YHf3Al8 (R3m); r2SCAN; density of states at the Fermi level with spin-orbit coupling 0.35 per eV per atom; binding energy per atom relative to free atoms (SOC included) 4.74 eV/atom
IrPtZn4Si2 (P-6m2, #187); r2SCAN; density of states at the Fermi level with spin-orbit coupling 0.14 per eV per atom; binding energy per atom relative to free atoms (SOC included) 3.75 eV/atom
TaRu2 (Cmmm, #65); r2SCAN; density of states at the Fermi level with spin-orbit coupling 0.95 per eV per atom; binding energy per atom relative to free atoms (SOC included) 6.84 eV/atom
Ta4Nb3Ni6 (R-3m, #166); r2SCAN; density of states at the Fermi level with spin-orbit coupling 1.05 per eV per atom; binding energy per atom relative to free atoms (SOC included) 6.14 eV/atom